First-principles data

## Ca6AsP2I3 (C2/m)
HSE06@PBE results
calculated band gap: 2.4 eV

## ZrSiC2 (R3m), uniaxial [0001] strain of +2.25%
PBEsol results
mean transverse strain: -0.532 %